{"compound": "Lu2ZrO4(SeO4)", "space_group": "No. 121", "method": "r²SCAN", "heat of formation [eV atom⁻¹]": -2.77}
{"compound": "Rb2TiTeS2", "space_group": "C2/m", "method": "HSEsol", "calculated E_gap [eV]": 1.61}
{"compound": "V2MoO6 (vanadium molybdenum oxide)", "space_group": "No. 136", "method": "r²SCAN", "crystal density [g/cm³]": 5.26, "energy relative to competing phases [meV atom⁻¹]": 10, "atomisation energy per atom [eV atom⁻¹]": 6.01, "density of states at the Fermi energy [per eV per atom]": 0.39}
{"compound": "CuZrF6", "space_group": "P-1", "method": "r²SCAN+rVV10", "cell volume per atom [Å3/atom]": 13.2}
{"compound": "NaBa4B3N6", "space_group": "Im-3m", "method": "GGA-PBE", "crystal density [g/cm³]": 4.55, "energy relative to competing phases [meV atom⁻¹]": -29, "atomisation energy per atom [eV atom⁻¹]": 5.20, "lab value": "density = 4.61 g/cm³ (cubic, calculated from X-ray cell)"}
{"compound": "BiOsS", "space_group": "P21/c", "method": "r²SCAN+rVV10", "crystal density [g/cm³]": 12.16, "energy relative to competing phases [meV atom⁻¹]": 132, "atomisation energy per atom [eV atom⁻¹]": 4.87}
{"compound": "CeIr3B2", "space_group": "P6/mmm", "method": "r²SCAN", "crystal density [g/cm³]": 15.04, "atomisation energy per atom [eV atom⁻¹]": 7.04, "density of states at the Fermi energy [per eV per atom]": 0.36}
{"compound": "Fe3Bi", "space_group": "Pm-3m", "method": "r²SCAN", "cell volume per atom [Å3/atom]": 15.4}